Simulation summary

SrGaSnH (P3m1), -0.8% biaxial strain in the (0001) plane; DFT (PBE); ΔE vs. the undeformed cell: 1.159 meV atom⁻¹; avg. in-plane stress (+ = tension): -0.979 GPa
antifluorite Rb2Se (Fm-3m), -1.5% biaxial strain in the (001) plane; revTPSS; ΔE vs. the undeformed cell: 1.751 meV atom⁻¹; avg. in-plane stress (+ = tension): -0.426 GPa